Calculated properties

HSE06 predicts that an Al vacancy in the near-interface region of Si3N4 on polar-face Al0.25Ga0.75N (3.2 Å into the Al0.25Ga0.75N from interface 1, the metal face, (0001), of Al0.25Ga0.75N against Si3N4, site bonded to 4 N) (remark: one site in one model; the defect moves or rebonds away from this site; a broken-symmetry spin state; this method missed its lab check) has a Hubbard U of the defect level, U_eff, with q = 0 as the middle charge state of 0.52 eV.
HISS predicts that near-interface P_Si in the Si4O5N2/Si(001) system (interface 2, depth 1.6 Å into a-Si4O5N2, CN(N) = 1, CN(O) = 3) (remark: one site in one model; includes a wider rearrangement of the stack; the same calculation in HSE06 missed its lab check) has a Hubbard U of the defect level, U_eff, with q = 0 as the middle charge state of -0.07 eV.
HSE06 (relaxed in HSE06) predicts that O_i in a-Ga-Zn-O (Ga:Zn = 2:1) (avg. over sites) (remark: a learned potential made the glass; not checked against measurements, and a related check on crystals missed) has an effective correlation energy U of -0.73 eV.
TASK gives P on In's site near the interface of Al2O3 on In-terminated InP(001) (0.9 Å into the InP from interface 1, the upper cation-terminated (001) face of InP against Al2O3, at a site bonded to 2 O + 2 P) (remark: one site in one model; includes a wider rearrangement of the stack; not converged with the cell's size; a charge may be bound only by the small cell; the same calculation in HSE06 missed its lab check) a Hubbard U of the defect level, U_eff, with q = 0 as the middle charge state of 1.29 eV.
TASK gives a Ga vacancy near the HfO2/GaN(0001) interface (d = 3.5 Å from interface 1 into GaN, (0001) Ga-face of GaN abutting HfO2, NN: 4 N) (remark: one site in one model; the defect moves or rebonds away from this site; includes a wider rearrangement of the stack; a broken-symmetry spin state; the same calculation in HSE06 missed its lab check) a Hubbard U of the defect level, U_eff, with q = +1 as the middle charge state of -0.54 eV.
TASK gives N_O near the a-Al2O3/a-InGa3Zn2O8 interface (interface 1, depth 2.5 Å into a-InGa3Zn2O8, CN(Ga) = 2, CN(Zn) = 2) (remark: one site in one model; includes a wider rearrangement of the stack; not converged with the cell's size; an unsure charge correction; the same calculation in HSE06 missed its lab check) a Hubbard U of the defect level, U_eff, with q = +4 as the middle charge state of -1.89 eV, a Hubbard U of the defect level, U_eff, with q = +3 as the middle charge state of 0.93 eV, a Hubbard U of the defect level, U_eff, with q = +2 as the middle charge state of 0.15 eV and a Hubbard U of the defect level, U_eff, with q = +1 as the middle charge state of -0.87 eV.
r²SCAN predicts that interstitial H near the HfO2/In-terminated InP(001) interface (0.5 Å into the amorphous HfO2 from interface 2, the lower cation-terminated (001) face of InP against HfO2, bonded to 1 H at charge +1, bonded to 1 Hf + 1 In at charge -1) (remark: one site in one model; the defect moves or rebonds away from this site; a charge may be bound only by the small cell; the same calculation in HSE06 missed its lab check) has a Hubbard U of the defect level, U_eff, with q = 0 as the middle charge state of -0.07 eV.
r²SCAN gives oxygen interstitial close to the amorphous HfO2/amorphous InGa3Zn2O8 interface (interface 2, 0.1 Å into a-HfO2, charge +2: bonded to 1 In + 2 O, charge -2: bonded to 2 Ga + 1 In + 1 Zn) (remark: one site in one model; the defect moves or rebonds away from this site; its depth differs with its charge; the same calculation in HSE06 missed its lab check) a Hubbard U of the defect level, U_eff, with q = +1 as the middle charge state of 0.52 eV and a Hubbard U of the defect level, U_eff, with q = 0 as the middle charge state of 1.70 eV.
HSE06 gives P on the Si site near the interface of SiO2 on Si3N4 (interface 2, depth 0.9 Å into a-SiO2, CN(N) = 1, CN(O) = 3) (remark: one site in one model; this method missed its lab check) a Hubbard U of the defect level, U_eff, with q = 0 as the middle charge state of -0.37 eV.
HISS predicts that an O vacancy near the interface of orthorhombic HfO2(100) on amorphous SiO2 (4.4 Å into the amorphous SiO2 from interface 1, at a site bonded to 2 Si) (remark: one site in one model; not converged with the cell's size; the same calculation in HSE06 missed its lab check) has a Hubbard U of the defect level, U_eff, with q = +1 as the middle charge state of 0.05 eV.
TASK gives V_Ga near the SiO2/Al0.25Ga0.75N interface on the polar faces of Al0.25Ga0.75N (3.2 Å into the Al0.25Ga0.75N from interface 1, the metal face, (0001), of Al0.25Ga0.75N against SiO2, site bonded to 4 N) (remark: one site in one model; not converged with the cell's size; the same calculation in HSE06 missed its lab check) a Hubbard U of the defect level, U_eff, with q = -2 as the middle charge state of 0.74 eV.
HISS predicts that C on Si's site near the interface of Al2O3 on 4H-SiC(0001) (3.4 Å into the 4H-SiC from interface 1, the Si face, (0001), of 4H-SiC against Al2O3, at a site bonded to 4 C) (remark: one site in one model; the same calculation in HSE06 missed its lab check) has a Hubbard U of the defect level, U_eff, with q = 0 as the middle charge state of 4.02 eV and a Hubbard U of the defect level, U_eff, with q = -1 as the middle charge state of -0.39 eV.